Simulation summary

r2SCAN+rVV10 predicts that CuHg2AlTe4 (space group Pmn21) has an rms displacement of Cu along the a axis at 298 K of 0.151 Å, an rms displacement of Cu along the b axis at 298 K of 0.143 Å, an rms vibrational amplitude of copper in the c direction at 298 K of 0.141 Å, an rms displacement of Hg along the a axis at 298 K of 0.172 Å, an rms displacement of Hg along the b axis at 298 K of 0.172 Å and an rms vibrational amplitude of mercury in the c direction at 298 K of 0.166 Å.